Calculated properties

compound & symmetry & system & theory & distance from the Ru atom to its nearest neighbour, Te (charge -1) [Å] & displacement of the Ru atom from the lattice site (charge -1) [Å] \\
\hline
rhombohedral antimony(III) telluride & #166 & ruthenium incorporated on the antimony sublattice & HSE06 hybrid DFT & 2.67 & 0.30 \\